Calculated properties

| compound | symmetry | system | functional | remark | result |
|---|---|---|---|---|---|
| wurtzite AlN | P63mc | Ca on Al's site next to interstitial H, net spin 1 μB at charge +1 and 0 μB at charge 0 | HISS | such values missed their lab check | Eem for electron capture at q = +1 (vertical, if radiative) 4.73 eV; vertical photoionization energy for electron emission from charge state 0 6.59 eV; vertical optical ionization energy, hole to the valence band, initial charge state +1 1.88 eV |
| Mo((CH3)3CN)2Cl2* -> Mo(CH3C(CH2)(CH3)N)((CH3)3CN)Cl2* + H* on Mo(110) with 11.4×10¹⁴ Si cm⁻² preadsorbed | - | 1.75 nm² cell | RPBE//rev-vdW-DF2 | the surface itself rearranges | saddle-point energy with respect to the gaseous reactant 2.11 eV |
| tetragonal niobium trialuminide (NbAl3) | I4/mmm | La_Nb | RPBE on r2SCAN geometries | not checked against measurements | dissolution energy of La with elemental bulk La and Nb as reference states 2.70 eV |
| Si0.5Ge0.5(100)-(2×1):Cl surface with one Cl bonded to each dimer atom | - | one impact of a neutral 50 eV Ar atom, incident at 75° from the normal, on a line that passes 1.96 Å from Cl 2.0 Å above the top and 1.78 Å from Cl 1.9 Å above the top, slab at 0 K, depths below the host's highest atom, negative above it | r2SCAN molecular dynamics | one trajectory, not a mean | r(projectile–nearest atom) at t = 0.8 fs 3.75 angstrom; r(projectile–nearest atom) at t = 5 fs 3.58 angstrom; r(projectile–nearest atom) at t = 9.2 fs 3.54 angstrom; r(projectile–nearest atom) at t = 13.4 fs 3.61 angstrom; r(projectile–nearest atom) at t = 17.6 fs 3.66 angstrom; r(projectile–nearest atom) at t = 21.7 fs 3.58 angstrom |
| α-aluminum oxide | R-3c | Mo_Al, charge 0, spin 3/2, about C3 symmetry, nucleus: Mo with 6 O at 2.03 to 2.08 Å, part of the defect and with the most spin | PBEsol on HSE06 geometries | transition-metal guests' couplings missed their lab check; the orbital term is left out, and may be large | A_iso(⁹⁵Mo) 64.4 MHz; anisotropic ⁹⁵Mo hyperfine constant b (A∥ = a + 2b) -0.59 MHz |
| O interstitial in 2:1:1 (In:Ga:Zn) amorphous In-Ga-Zn oxide | - | at a site where it rests at charge 0 as a peroxide ion, with O bonded to Ga at 2.05 Å, In at 2.49 Å, In at 2.60 Å, and O bonded to In at 2.15 Å, In at 2.21 Å, Fermi level at the conduction band minimum, against ½O2 | HISS | a learned potential made the glass; not checked against measurements, and a related check on crystals missed; a single hole may be bound too weakly; one site in one model; a lower form of another sort isn't counted | charged-state formation energy (q = -1) 0.53 eV |
| bare buckled-dimer Ge(100)-p(2×2) surface | - | band of the C-H stretch of CH3 bonded to N (the 2nd highest in wavenumber of 3 such; 2 modes per cell) at the reacting site after the step Hf(NMe2)4 → Hf(NMe2)3* + NMe2*, 1.3 nm² cell | DFT-PBEsol | not checked against measurements; another conformer than in r2SCAN+rVV10; the product may have lower forms; rough, from few k-points | IR intensity per cell summed over both in-plane directions 1100 km/mol |
| oxygen vacancy in amorphous indium–germanium oxide (In:Ge atomic ratio 5:1) | - | mean over 6 sites with 4 In around the O site | DFT-HSE06 | a learned potential made the glass; not checked against measurements; the RPA puts such levels lower in energy; some of its traps are shallow in r2SCAN, and may ionise in a larger cell; leaves out sites that trap nothing; at some sites another trap is over 1 eV lower | (+2/0) level depth below EC, both charge states fixed at one site -0.33 eV |